Pt4AuSn (space group P21/m), Al replacing Pt (AlPt) (next to 1 Au, 10 Pt and 1 Sn), 1-in-16 replacement by MS0 -> density of electronic states g(E) within roughly 0.4 eV on either side of the Fermi level 0.466 states/eV per atom
YCuAs2 (space group C2/m), Si replacing As (SiAs) (4-fold site), 1-in-16 replacement by DFT (r2SCAN) (remark: doubtful: the cells may differ in a second way, such as a distortion that only some of them made, so their differences needn't come from the stated change) -> substitution energy E_sub 1.22 eV
Mn5Ga6 (space group Immm), (001) slab, 11.8 Å slab by hybrid DFT (HSE06) (remark: doubtful: it includes the strain energy of another functional's geometry) -> E_surf 0.68 J/m²
FeIr3Ga2 (space group P4/mmm), (101) surface, 11.4 Å film by optB88-vdW -> density of electronic states g(E) within roughly 0.2 eV on either side of the Fermi level 0.534 states/eV per atom, near-E_F spin polarization -27.29 %, maximum local spin moment 3.034 Bohr magnetons
Zn3Ta2O8 (space group C2/c), As replacing Zn (AsZn) (site 1 of 2), 1-in-6 replacement by DFT-PBEsol -> total magnetic moment per cell 0.998 Bohr magnetons, maximum local spin moment 0.333 Bohr magnetons
Ni2Ag2Cu2Al9 (space group P3m1), neutral Ni monovacancy (VNi) (site 2 of 2), calculated in a cell of 45 atoms by DFT-PBEsol -> density of electronic states g(E) within roughly 0.4 eV on either side of the Fermi level 0.242 states/eV per atom
Pt6CuAgZn (space group Fmm2) by v2-sregTM -> density of electronic states g(E) within roughly 0.4 eV on either side of the Fermi level 0.860 states/eV per atom
Ge2As2Te5 (space group P-3m1), Pd replacing Ge (PdGe), 25% Pd doping by r²SCAN+rVV10 -> a 4.105 Å, lattice parameter c 16.30 Å, average distance from the dopant site to its 6 nearest neighbors 2.783 Å, volume change per atom -3.682 %
ordered Hf0.5Zr1.5Ni2Au (space group Amm2) by PET-OMat-S (machine-learned potential) -> polycrystalline shear wave velocity 2.278 km/s, Debye temperature from elastic constants 299.4 K
CdHg2Te3 (space group Cmc21) by DFT (LDA) -> formation enthalpy -0.14 eV/atom
NbFeSe2 (space group P21/c), ultrathin sheet, 1 ML by DFT (r2SCAN) (remark: doubtful: it includes the strain energy of another functional's geometry) -> formation enthalpy -0.63 eV/atom
Ba3Pd2Ag7 (space group C2/m), neutral Pd vacancy, 36-atom cell, from the pure elements by MACE-MPA-0 (machine-learned potential) -> ΔE_f 0.68 eV
Ta2W3S9Se (space group R3m), neutral W monovacancy (VW) (site 3 of 3), 45-atom cell, chemical potentials of the pure elements by r²SCAN+rVV10+SOC (remark: doubtful: it includes the strain energy of another functional's geometry) -> ΔE_f 5.53 eV
Mg2Ga2S2Se3, Cl replacing S (ClS) in a sheet, 25% Cl doping by r²SCAN+D3(BJ) (remark: doubtful: the k-mesh, or the interpolation on it, may be too coarse) -> E_vac − E_F 4.13 eV
Ag3Cu (space group P4/mmm), neutral Cu monovacancy (VCu), calculated in a cell of 32 atoms by DFT-PBEsol (remark: doubtful) -> density of electronic states g(E) within roughly 0.4 eV on either side of the Fermi level 0.303 states/eV per atom
LiTlZnSe2 (space group C2/m) by MACE-MPA-0 (machine-learned potential) -> arithmetic mean of the Voigt and Reuss shear moduli 10.81 GPa, Young's modulus E in the Hill approximation 27.61 GPa, VRH Poisson's ratio 0.277, polycrystalline longitudinal sound velocity 2.477 km/s, polycrystalline shear wave velocity 1.376 km/s, Debye temperature from elastic constants 155.5 K